adsorbate-free Co (0001) facet, surface Co atom (bonded to H and 9 Co, and to S of the adsorbate; 0.1 Å above the adsorbate-free surface's top heavy atom) beside reacted PhSH (split into C6H5S (on Co) and H (on Co)), at a coverage of 1.19/nm² by r²SCAN ΔSCF on r²SCAN+rVV10 geometries (remark: its lab check passed, but had no case like this; its calibration, in a metal, may not carry over; other products may be lower; about the mean of a spin-split line) => binding energy of the Co 2p3/2 photoemission line (zero at the Fermi level, calibrated using one measured line) 778.34 eV
clean CoSi2(111) with the surface stacking sequence Si/Co/Si, surface Co atom (bonded to 7 Si, and to B of the adsorbate; 0.6 Å below the adsorbate-free surface's top heavy atom) beside intact adsorbed BCl3, at a coverage of 0.91/nm² by r²SCAN ΔSCF on r²SCAN+rVV10 geometries (remark: its lab check passed, but had no case like this; its calibration, in a metal, may not carry over; at best metastable, as a reacted form is lower) => binding energy of the Co 2p3/2 photoemission line (zero at the Fermi level, calibrated using one measured line) 778.93 eV